Relaxed structures from a DFT study of these cases:
- tris(methylcyclopentadienyl)yttrium adsorbed on a full inhibitor layer of aniline (bound by aniline → C6H6N* + ½ H2; 2.7 per nm²) on bare W(110)
- the reaction Y(MeCp)3 → C18H20Y* + H* (by C-H scission; Y(MeCp)3 = tris(methylcyclopentadienyl)yttrium) at a full inhibitor layer of aniline (bound by aniline → C6H6N* + ½ H2; 2.7 per nm²) on bare W(110)
- the reaction [C6H5N]H* + Y(MeCp)3 → [C6H5N]Y(MeCp)2* + MeCpH (Y(MeCp)3 = tris(methylcyclopentadienyl)yttrium) at a full inhibitor layer of aniline (bound by aniline → C6H6N* + ½ H2; 2.7 per nm²) on bare W(110)
- tris(methylcyclopentadienyl)yttrium adsorbed on a full inhibitor layer of aniline (bound by aniline → C6H6N* + ½ H2; 2.7 per nm²), less one molecule per cell, on bare W(110)
- the reaction Y(MeCp)3 → C18H20Y* + H* (by C-H scission; Y(MeCp)3 = tris(methylcyclopentadienyl)yttrium) at a full inhibitor layer of aniline (bound by aniline → C6H6N* + ½ H2; 2.7 per nm²), less one molecule per cell, on bare W(110)

They can include metastable forms and reference structures, such as a clean host or a free molecule. Learned potentials proposed many of the starting structures, and made any amorphous part.

A slab (C36H37N4W84Y), relaxed in r2SCAN+rVV10 with the first 42 atoms held:
162
Lattice="12.9382 0 0 -5.9863 11.47 0 0 0 30" pbc="T T F"
W 3.862 0.273 6
W 11.586 0.819 6
W 6.373 1.365 6
W 1.159 1.912 6
W 8.883 2.458 6
W 3.669 3.004 6
W -1.545 3.55 6
W 6.179 4.096 6
W 0.965 4.643 6
W 8.69 5.189 6
W 3.476 5.735 6
W -1.738 6.281 6
W 5.986 6.827 6
W 0.772 7.374 6
W 8.497 7.92 6
W 3.283 8.466 6
W -1.931 9.012 6
W 5.793 9.558 6
W 0.579 10.104 6
W -4.635 10.651 6
W 3.09 11.197 6
W 0 0 8.235
W 7.724 0.546 8.235
W 2.51 1.092 8.235
W 10.235 1.639 8.235
W 5.021 2.185 8.235
W -0.193 2.731 8.235
W 7.531 3.277 8.235
W 2.317 3.823 8.235
W 10.042 4.37 8.235
W 4.828 4.916 8.235
W -0.386 5.462 8.235
W 7.338 6.008 8.235
W 2.124 6.554 8.235
W -3.09 7.101 8.235
W 4.635 7.647 8.235
W -0.579 8.193 8.235
W 7.145 8.739 8.235
W 1.931 9.285 8.235
W -3.283 9.832 8.235
W 4.441 10.378 8.235
W -0.772 10.924 8.235
W -1.548 3.554 10.437
W 6.19 4.061 10.449
W 0.767 7.404 10.432
W 3.285 8.457 10.448
W 0.59 10.115 10.435
W 3.1 11.173 10.441
W 3.881 0.299 10.468
W 11.586 0.84 10.455
W 6.356 1.353 10.474
W 1.156 1.915 10.526
W 8.882 2.453 10.471
W 3.654 3.003 10.52
W 0.969 4.645 10.492
W 8.703 5.199 10.462
W 3.464 5.741 10.486
W -1.752 6.286 10.468
W 5.99 6.821 10.461
W 8.492 7.918 10.487
W -1.94 9.015 10.468
W 5.801 9.557 10.515
W -4.633 10.654 10.497
W 10.255 1.706 12.567
W 7.549 3.301 12.583
W 4.881 4.809 12.618
W -0.385 5.506 12.556
W 7.311 6.029 12.642
W 2.082 6.559 12.646
W -0.607 8.198 12.601
W -3.29 9.776 12.613
W 4.389 10.418 12.6
W 7.803 0.567 12.69
W 2.597 1.05 12.69
W -0.189 2.772 12.678
W 10.026 4.386 12.665
W -3.035 7.1 12.726
W 4.625 7.643 12.715
W 7.078 8.744 12.696
W 1.917 9.273 12.695
W -0.727 10.91 12.66
W 12.765 0.022 12.823
W 2.259 3.892 12.852
W 5.095 2.118 12.976
N 2.661 5.542 14.399
N 0.967 3.088 14.466
N 9.927 5.669 14.471
C -3.858 10.995 14.546
C 4.043 5.937 14.563
C 0.097 9.545 14.581
C -5.219 10.359 14.575
C 6.168 0.582 14.722
C 0.949 1.687 14.703
C 2.288 10.666 14.722
C 7.635 0.52 14.832
C 2.21 0.974 14.794
C 4.983 4.85 14.763
C 6.399 5.182 14.768
H 8.999 5.466 14.821
C 5.831 7.611 14.834
C 1.54 9.42 14.828
C -0.59 10.821 14.799
N 5.481 1.808 14.941
C 6.851 6.545 14.86
C 4.42 7.301 14.883
H -0.503 8.676 14.903
H 7.762 9.316 14.906
C -0.301 1.056 15.018
H -0.529 6.653 14.971
H -3.108 10.405 15.083
H 3.317 10.64 15.092
C 6.566 11.116 15.053
H 0.54 3.648 15.202
H 7.053 4.398 15.154
H 11.794 1.675 15.309
H 4.655 3.959 15.263
H 2.122 5.521 15.262
H 8.122 1.289 15.426
H 7.742 6.751 15.447
H 3.729 7.957 15.397
H 6.09 8.522 15.358
H -1.507 10.855 15.377
H 2.983 1.363 15.453
C -2.118 5.309 15.504
H 1.888 8.641 15.5
H 5.715 10.618 15.498
C -0.847 5.872 15.659
H 2.702 3.501 16.034
H 9.441 3.87 16.307
C 10.417 4.333 16.432
C -0.019 5.478 16.71
H 0.94 5.969 16.848
H 1.1 10.696 16.816
C 3.076 3.434 17.044
H 4.544 5.107 17.171
Y 5.09 1.803 17.292
C -1.684 3.932 17.461
C 4.06 4.259 17.632
C -0.421 4.501 17.613
C 0.631 11.133 17.678
H -1.311 10.055 17.778
H 1.939 1.704 17.876
C 2.684 2.477 18.013
H 10.919 3.167 18.154
C -0.64 10.798 18.187
H 8.155 1.099 18.407
H 0.235 4.197 18.419
C 7.169 0.662 18.509
C 4.264 3.844 18.971
C 3.408 2.745 19.2
C 5.135 0.091 19.361
C 6.263 0.912 19.576
H 6.124 4.716 19.666
H 4.271 0.032 20.007
C 5.082 4.595 19.974
H 3.317 2.209 20.133
H 4.675 5.602 20.103
H 7.105 2.627 20.588
C 6.55 1.713 20.803
H 5.075 4.111 20.948
H 5.634 1.985 21.327
H 7.157 1.124 21.498

A slab (C36H39N3W84Y), relaxed in r2SCAN+rVV10 with the first 42 atoms held:
163
Lattice="12.9382 0 0 -5.9863 11.47 0 0 0 27.5" pbc="T T F"
W 3.862 0.273 6
W 11.586 0.819 6
W 6.373 1.365 6
W 1.159 1.912 6
W 8.883 2.458 6
W 3.669 3.004 6
W -1.545 3.55 6
W 6.179 4.096 6
W 0.965 4.643 6
W 8.69 5.189 6
W 3.476 5.735 6
W -1.738 6.281 6
W 5.986 6.827 6
W 0.772 7.374 6
W 8.497 7.92 6
W 3.283 8.466 6
W -1.931 9.012 6
W 5.793 9.558 6
W 0.579 10.104 6
W -4.635 10.651 6
W 3.09 11.197 6
W 0 0 8.235
W 7.724 0.546 8.235
W 2.51 1.092 8.235
W 10.235 1.639 8.235
W 5.021 2.185 8.235
W -0.193 2.731 8.235
W 7.531 3.277 8.235
W 2.317 3.823 8.235
W 10.042 4.37 8.235
W 4.828 4.916 8.235
W -0.386 5.462 8.235
W 7.338 6.008 8.235
W 2.124 6.554 8.235
W -3.09 7.101 8.235
W 4.635 7.647 8.235
W -0.579 8.193 8.235
W 7.145 8.739 8.235
W 1.931 9.285 8.235
W -3.283 9.832 8.235
W 4.441 10.378 8.235
W -0.772 10.924 8.235
W 3.873 0.272 10.437
W 3.288 8.447 10.448
W 0.594 10.108 10.42
W 3.122 11.164 10.418
W 11.595 0.837 10.469
W 6.356 1.366 10.455
W 1.15 1.919 10.529
W 8.889 2.458 10.467
W 3.644 3.006 10.485
W -1.544 3.575 10.472
W 6.204 4.083 10.462
W 0.964 4.648 10.506
W 8.69 5.197 10.474
W 3.456 5.743 10.487
W -1.752 6.291 10.47
W 5.993 6.816 10.471
W 0.751 7.382 10.457
W 8.482 7.922 10.479
W -1.928 9.016 10.47
W 5.807 9.552 10.515
W -4.626 10.659 10.496
W 7.855 0.544 12.55
W 10.258 1.7 12.617
W 9.965 4.339 12.633
W 4.846 4.848 12.63
W -0.573 8.27 12.606
W -3.256 9.827 12.617
W 4.412 10.416 12.592
W 2.657 1.056 12.714
W 5.052 2.143 12.653
W -0.204 2.781 12.673
W 7.52 3.28 12.716
W -0.468 5.563 12.725
W 7.327 6.012 12.717
W 2.049 6.559 12.667
W -3.062 7.149 12.714
W 4.623 7.612 12.73
W 7.1 8.741 12.671
W 1.944 9.241 12.683
W -0.667 10.937 12.699
W 12.832 0.03 12.836
W 2.268 3.88 12.823
N 6.317 2.151 14.369
N 1.037 2.98 14.407
N 2.606 5.521 14.405
C -2.278 5.608 14.448
C 6.704 0.766 14.541
C 1.081 1.566 14.626
H 9.99 4.679 14.602
C 3.981 5.925 14.588
C -4.988 10.267 14.576
C 2.594 10.607 14.571
C -3.631 10.94 14.58
C 8.134 0.535 14.695
C 0.246 9.812 14.698
C 2.382 0.933 14.827
C 4.891 4.819 14.799
C 6.312 5.136 14.772
C 5.787 7.576 14.846
C 1.68 9.508 14.823
C -0.272 11.183 14.821
C 6.79 6.494 14.884
C 4.373 7.292 14.902
H 7.982 9.215 14.88
H 3.636 10.449 14.906
C -0.13 0.909 15.046
C -0.893 5.497 15.026
C -2.839 6.883 15.02
H -0.401 9.035 15.1
H -2.847 10.397 15.12
C 6.796 10.982 15.092
H 8.747 1.242 15.246
H 6.027 2.609 15.234
H 0.814 3.517 15.242
H 6.975 4.391 15.197
H 9.043 7.076 15.158
H 4.518 3.957 15.345
H -0.56 4.513 15.335
H 2.056 5.465 15.258
H 6.079 8.501 15.33
H 11.965 1.487 15.395
H 3.69 7.966 15.402
H 1.977 8.735 15.518
H 5.96 10.454 15.531
H -1.101 11.393 15.494
H 3.046 1.347 15.583
H 10.82 3.016 15.556
H 7.578 6.623 15.631
C -1.824 7.443 15.873
C -0.725 6.608 15.954
H 8.261 3.203 16.168
H 1.354 7.069 16.16
H -1.914 8.397 16.372
C 10.441 3.115 16.566
C 0.488 6.844 16.788
C 9.069 3.238 16.885
H -3.813 9.396 16.897
H 7.55 8.61 17.074
H 0.307 3.662 17.27
Y -2.832 5.602 17.425
H 0.754 5.961 17.383
H 0.349 7.684 17.472
C -4.511 8.967 17.617
H 0.042 1.984 17.705
C 11.189 3.174 17.766
C -0.27 3.008 17.932
C 8.955 3.36 18.286
H -4.846 9.789 18.258
C -3.897 7.879 18.432
H -1.787 8.528 18.678
C 10.26 3.326 18.825
H 8.036 3.464 18.843
H 7.294 6.562 18.847
C -2.57 7.82 18.909
H 0.035 3.228 18.957
C 8.343 6.781 19.001
C -2.449 6.704 19.775
H 10.522 3.387 19.872
C 9.224 6.083 19.854
H -1.56 6.41 20.317
H 8.979 5.216 20.444

A slab (C36H39N3W84Y), relaxed in r2SCAN+rVV10 with the first 42 atoms held:
163
Lattice="12.9382 0 0 -5.9863 11.47 0 0 0 27.5" pbc="T T F"
W 3.862 0.273 6
W 11.586 0.819 6
W 6.373 1.365 6
W 1.159 1.912 6
W 8.883 2.458 6
W 3.669 3.004 6
W -1.545 3.55 6
W 6.179 4.096 6
W 0.965 4.643 6
W 8.69 5.189 6
W 3.476 5.735 6
W -1.738 6.281 6
W 5.986 6.827 6
W 0.772 7.374 6
W 8.497 7.92 6
W 3.283 8.466 6
W -1.931 9.012 6
W 5.793 9.558 6
W 0.579 10.104 6
W -4.635 10.651 6
W 3.09 11.197 6
W 0 0 8.235
W 7.724 0.546 8.235
W 2.51 1.092 8.235
W 10.235 1.639 8.235
W 5.021 2.185 8.235
W -0.193 2.731 8.235
W 7.531 3.277 8.235
W 2.317 3.823 8.235
W 10.042 4.37 8.235
W 4.828 4.916 8.235
W -0.386 5.462 8.235
W 7.338 6.008 8.235
W 2.124 6.554 8.235
W -3.09 7.101 8.235
W 4.635 7.647 8.235
W -0.579 8.193 8.235
W 7.145 8.739 8.235
W 1.931 9.285 8.235
W -3.283 9.832 8.235
W 4.441 10.378 8.235
W -0.772 10.924 8.235
W 3.289 8.444 10.446
W 0.59 10.105 10.427
W 3.122 11.16 10.414
W 3.869 0.262 10.453
W 11.59 0.838 10.46
W 6.351 1.365 10.454
W 1.152 1.927 10.499
W 8.89 2.459 10.46
W 3.647 3.002 10.485
W -1.551 3.578 10.46
W 6.206 4.083 10.461
W 0.967 4.645 10.498
W 8.688 5.201 10.472
W 3.458 5.741 10.492
W -1.75 6.292 10.467
W 5.997 6.825 10.486
W 0.756 7.377 10.46
W 8.482 7.93 10.496
W -1.926 9.016 10.469
W 5.804 9.546 10.51
W -4.627 10.651 10.49
W 7.85 0.543 12.517
W 10.244 1.705 12.623
W 9.969 4.333 12.628
W 4.846 4.829 12.624
W -0.566 8.261 12.611
W 4.408 10.401 12.578
W 12.875 0.073 12.699
W 2.627 1.078 12.69
W 5.063 2.133 12.653
W -0.212 2.791 12.657
W 7.517 3.283 12.718
W -0.461 5.544 12.722
W 7.333 6.012 12.715
W 2.069 6.546 12.672
W -3.046 7.142 12.707
W 4.634 7.61 12.75
W 1.947 9.23 12.682
W -3.305 9.831 12.692
W -0.673 10.914 12.717
W 2.253 3.85 12.825
W 7.129 8.789 12.759
N 6.39 2.156 14.354
N 1.013 2.787 14.411
N 2.614 5.492 14.415
C -2.25 5.57 14.437
C 6.807 0.786 14.532
C 2.671 10.607 14.525
C 1.161 1.356 14.585
H 10.03 4.63 14.598
C 3.998 5.88 14.594
C 8.241 0.548 14.652
C 6.328 5.055 14.749
C -3.365 10.828 14.733
C 2.496 0.83 14.84
C 4.9 4.765 14.792
C 5.848 7.497 14.833
C 1.746 9.526 14.826
C 0.316 9.844 14.753
C -4.561 9.949 14.782
H 3.721 10.433 14.844
C -0.173 11.221 14.831
C 0.009 0.551 14.922
C 6.83 6.401 14.875
C 4.419 7.243 14.901
C 7.08 10.61 14.925
C -0.863 5.482 15.014
C -2.82 6.847 14.986
H 9.058 7.043 15.084
H 8.885 1.244 15.185
H 6.086 2.602 15.222
H 6.986 4.3 15.165
H -0.331 9.087 15.188
H 12.051 1.019 15.306
H 0.836 3.279 15.286
H 4.522 3.895 15.323
H -0.492 4.509 15.311
H 2.063 5.458 15.269
H -2.511 10.407 15.254
H 6.166 8.387 15.359
H -4.424 9.048 15.374
H 6.258 10.079 15.384
H 5.007 0 15.517
H 3.137 1.383 15.523
H 3.768 7.914 15.451
H 2.065 8.748 15.505
H 7.619 6.512 15.623
H 10.951 2.972 15.66
C -1.818 7.424 15.846
C -0.711 6.6 15.932
H 1.353 7.108 16.101
H 8.354 3.043 16.234
H -1.913 8.387 16.324
C 10.537 3.141 16.647
C 0.505 6.874 16.749
C 9.154 3.182 16.948
H 7.918 8.377 17.244
H 0.352 3.823 17.259
Y 9.946 5.665 17.35
H 0.797 6.009 17.354
H 0.356 7.724 17.418
H -2.826 9.899 17.526
C -1.677 3.347 17.843
H 0.145 2.221 17.946
C -0.194 3.259 18.021
C 8.41 7.786 18.004
C 9.015 3.394 18.336
H 6.938 6.152 18.386
H -1.441 9.199 18.38
C -2.52 9.368 18.429
C 7.883 6.622 18.623
C -3.298 8.105 18.615
H 8.083 3.465 18.876
C 10.312 3.515 18.884
H 0.114 3.638 18.997
H -2.698 10.041 19.273
C 8.791 6.223 19.625
C -3.042 7.104 19.589
H 10.554 3.67 19.927
H 8.676 5.382 20.289
H -2.191 7.081 20.257

A slab (C36H39N3W84Y), relaxed in r2SCAN+rVV10 with the first 42 atoms held:
163
Lattice="12.9382 0 0 -5.9863 11.47 0 0 0 27.5" pbc="T T F"
W 3.862 0.273 6
W 11.586 0.819 6
W 6.373 1.365 6
W 1.159 1.912 6
W 8.883 2.458 6
W 3.669 3.004 6
W -1.545 3.55 6
W 6.179 4.096 6
W 0.965 4.643 6
W 8.69 5.189 6
W 3.476 5.735 6
W -1.738 6.281 6
W 5.986 6.827 6
W 0.772 7.374 6
W 8.497 7.92 6
W 3.283 8.466 6
W -1.931 9.012 6
W 5.793 9.558 6
W 0.579 10.104 6
W -4.635 10.651 6
W 3.09 11.197 6
W 0 0 8.235
W 7.724 0.546 8.235
W 2.51 1.092 8.235
W 10.235 1.639 8.235
W 5.021 2.185 8.235
W -0.193 2.731 8.235
W 7.531 3.277 8.235
W 2.317 3.823 8.235
W 10.042 4.37 8.235
W 4.828 4.916 8.235
W -0.386 5.462 8.235
W 7.338 6.008 8.235
W 2.124 6.554 8.235
W -3.09 7.101 8.235
W 4.635 7.647 8.235
W -0.579 8.193 8.235
W 7.145 8.739 8.235
W 1.931 9.285 8.235
W -3.283 9.832 8.235
W 4.441 10.378 8.235
W -0.772 10.924 8.235
W 3.873 0.278 10.44
W 0.752 7.389 10.449
W 3.285 8.444 10.444
W 0.593 10.104 10.43
W 3.117 11.164 10.421
W 11.593 0.835 10.457
W 6.36 1.363 10.462
W 1.15 1.924 10.53
W 8.892 2.47 10.488
W 3.641 3.013 10.484
W -1.556 3.568 10.475
W 6.207 4.081 10.471
W 0.96 4.651 10.51
W 8.68 5.173 10.466
W 3.46 5.741 10.484
W -1.757 6.281 10.487
W 5.989 6.81 10.463
W 8.493 7.915 10.477
W -1.92 9.035 10.459
W 5.807 9.544 10.509
W -4.629 10.659 10.492
W 7.853 0.515 12.596
W 10.266 1.673 12.593
W 4.853 4.85 12.638
W -3.102 7.195 12.592
W -0.625 8.256 12.622
W -3.292 9.837 12.632
W 4.416 10.394 12.577
W 2.65 1.056 12.714
W 5.042 2.15 12.657
W -0.192 2.754 12.66
W 7.528 3.239 12.726
W -0.444 5.54 12.665
W 7.323 6.015 12.712
W 2.064 6.551 12.66
W 4.63 7.611 12.725
W 7.102 8.745 12.682
W 1.934 9.232 12.669
W -0.681 10.935 12.697
W 12.828 0.029 12.808
W 2.274 3.894 12.841
W 10.049 4.354 12.782
H 9.001 5.816 13.651
N 6.274 2.112 14.381
N 1.035 3.026 14.403
N 2.621 5.566 14.427
C 6.616 0.71 14.556
C 1.08 1.618 14.637
C 4.002 5.962 14.592
C -4.971 10.286 14.629
C -3.635 10.983 14.61
C -1.892 4.639 14.75
C 0.095 9.764 14.694
C 2.464 10.511 14.691
C 8.032 0.443 14.76
C 2.371 0.978 14.831
C 4.922 4.857 14.805
C 6.345 5.179 14.795
C 1.524 9.426 14.836
C -0.381 11.149 14.83
C 6.815 6.533 14.887
H -0.912 6.652 14.911
C 4.403 7.326 14.902
C 5.818 7.615 14.853
C -0.137 0.943 14.996
H 8.015 9.261 15.002
H 3.49 10.326 15.036
H -0.59 9.016 15.102
C 6.793 11.015 15.063
H 6.017 2.588 15.246
H 0.66 3.579 15.173
H 7.011 4.426 15.195
H -2.858 10.458 15.166
H 8.633 1.158 15.312
H 11.954 1.525 15.316
H 2.065 5.54 15.28
C -0.977 5.629 15.273
H 6.106 8.539 15.341
H 4.554 4.006 15.371
H 3.716 8.003 15.394
H 7.708 6.714 15.478
H -2.906 8.276 15.484
H 1.781 8.574 15.458
H 5.948 10.497 15.499
H -1.215 11.382 15.483
H 3.054 1.411 15.558
H 10.516 2.683 15.659
C -1.816 3.578 15.714
H 7.965 3.089 16.341
C -0.368 5.153 16.47
C -2.85 8.092 16.553
C -0.88 3.861 16.739
H -0.657 7.914 16.908
H 0.364 5.675 17.075
Y 10.004 5.528 17.157
H 7.949 8.12 17.22
C 8.209 3.568 17.28
C -1.666 7.889 17.292
H 6.729 5.235 17.449
H 0.615 2.551 17.528
C -3.943 7.984 17.456
C -0.371 2.94 17.806
H -1.019 2.078 17.95
C 7.57 4.694 17.86
H 9.867 2.296 18.019
C 9.222 3.148 18.162
C -2.008 7.628 18.639
C -3.417 7.715 18.733
H -0.256 3.444 18.769
C 8.199 4.952 19.093
C 9.244 4.015 19.28
H -0.259 6.72 19.529
H 8.957 7.61 19.646
H 7.918 5.721 19.795
C -1.053 7.431 19.774
H -0.563 8.373 20.039
H -1.933 4.596 20.42
C 10.15 3.913 20.47
H 10.552 2.904 20.567
H -1.566 7.068 20.665
H 9.613 4.151 21.39

A slab (C36H39N3W84Y), relaxed in r2SCAN+rVV10 with the first 42 atoms held:
163
Lattice="12.9382 0 0 -5.9863 11.47 0 0 0 27.5" pbc="T T F"
W 3.862 0.273 6
W 11.586 0.819 6
W 6.373 1.365 6
W 1.159 1.912 6
W 8.883 2.458 6
W 3.669 3.004 6
W -1.545 3.55 6
W 6.179 4.096 6
W 0.965 4.643 6
W 8.69 5.189 6
W 3.476 5.735 6
W -1.738 6.281 6
W 5.986 6.827 6
W 0.772 7.374 6
W 8.497 7.92 6
W 3.283 8.466 6
W -1.931 9.012 6
W 5.793 9.558 6
W 0.579 10.104 6
W -4.635 10.651 6
W 3.09 11.197 6
W 0 0 8.235
W 7.724 0.546 8.235
W 2.51 1.092 8.235
W 10.235 1.639 8.235
W 5.021 2.185 8.235
W -0.193 2.731 8.235
W 7.531 3.277 8.235
W 2.317 3.823 8.235
W 10.042 4.37 8.235
W 4.828 4.916 8.235
W -0.386 5.462 8.235
W 7.338 6.008 8.235
W 2.124 6.554 8.235
W -3.09 7.101 8.235
W 4.635 7.647 8.235
W -0.579 8.193 8.235
W 7.145 8.739 8.235
W 1.931 9.285 8.235
W -3.283 9.832 8.235
W 4.441 10.378 8.235
W -0.772 10.924 8.235
W 11.589 0.838 10.448
W 3.287 8.441 10.443
W 0.593 10.101 10.433
W 3.118 11.162 10.42
W 3.872 0.266 10.451
W 6.357 1.361 10.461
W 1.153 1.931 10.51
W 8.89 2.471 10.481
W 3.644 3.007 10.486
W -1.563 3.572 10.459
W 6.207 4.079 10.469
W 0.962 4.651 10.504
W 8.676 5.177 10.461
W 3.462 5.741 10.487
W -1.756 6.282 10.488
W 5.994 6.819 10.475
W 0.755 7.383 10.454
W 8.492 7.922 10.488
W -1.917 9.031 10.458
W 5.803 9.54 10.506
W -4.629 10.653 10.49
W 7.855 0.514 12.575
W 10.252 1.67 12.59
W -0.217 2.783 12.646
W 4.857 4.835 12.633
W -3.101 7.182 12.599
W -0.62 8.245 12.623
W 4.407 10.381 12.568
W 12.86 0.088 12.691
W 2.645 1.053 12.708
W 5.053 2.14 12.662
W 7.524 3.236 12.728
W -0.433 5.527 12.679
W 7.328 6.019 12.707
W 2.08 6.537 12.668
W 4.64 7.609 12.74
W 1.939 9.217 12.669
W -3.33 9.822 12.696
W -0.677 10.919 12.708
W 2.276 3.853 12.821
W 10.048 4.351 12.766
W 7.129 8.779 12.757
H 9.024 5.8 13.658
N 6.319 2.106 14.375
N 1.056 2.837 14.36
N 2.632 5.532 14.43
C 6.679 0.711 14.549
C 1.151 1.412 14.571
C 4.017 5.921 14.598
C 2.524 10.506 14.646
C 8.099 0.445 14.731
C -1.831 4.508 14.707
C 0.15 9.767 14.708
C -3.451 10.845 14.717
C 2.464 0.847 14.848
C 4.934 4.814 14.797
C 6.364 5.123 14.768
C 5.856 7.558 14.85
C 1.58 9.424 14.831
C -4.684 10.004 14.758
C -0.315 11.156 14.834
C -0.029 0.648 14.904
H -0.849 6.518 14.923
C 6.846 6.471 14.884
C 4.431 7.284 14.903
C 6.987 10.71 14.929
H 3.556 10.319 14.98
H -0.53 9.024 15.132
H 6.064 2.575 15.246
H 0.769 3.373 15.178
H 7.026 4.361 15.159
C -0.899 5.479 15.244
H 8.711 1.147 15.288
H 12.028 1.153 15.264
H 2.075 5.512 15.282
H -2.63 10.392 15.263
H 4.568 3.956 15.355
H 3.763 7.956 15.428
H 6.158 8.455 15.372
H -4.58 9.115 15.371
H 6.148 10.198 15.38
H 3.109 1.37 15.549
H 7.735 6.641 15.487
H 1.845 8.587 15.469
H -1.129 11.405 15.504
H 10.606 2.51 15.555
C -1.73 3.407 15.627
H -2.743 8.205 15.612
H 8.117 2.997 16.246
C -0.267 4.957 16.411
C -0.784 3.66 16.649
C -2.637 7.96 16.664
H -0.435 7.723 16.877
H 0.471 5.455 17.027
Y -2.797 5.369 17.144
C 8.314 3.455 17.205
H 6.84 5.134 17.315
C -1.419 7.694 17.32
H 0.694 2.294 17.382
H 8.201 7.974 17.449
C -3.681 7.813 17.619
C -0.273 2.709 17.688
H -0.943 1.864 17.837
C 7.653 4.582 17.761
H 9.939 2.178 18.012
C 9.289 3.031 18.129
H -0.119 3.2 18.653
C -1.688 7.35 18.663
C -3.088 7.449 18.845
C 8.226 4.834 19.021
C 9.258 3.895 19.252
H 0.231 6.614 19.306
H 7.924 5.612 19.703
C -0.669 7.072 19.723
H -3.601 7.29 19.78
H -0.358 7.996 20.218
H 11.062 3.376 20.322
C 10.055 3.756 20.511
H -1.057 6.407 20.496
H 10.146 4.71 21.033
H 9.575 3.055 21.201
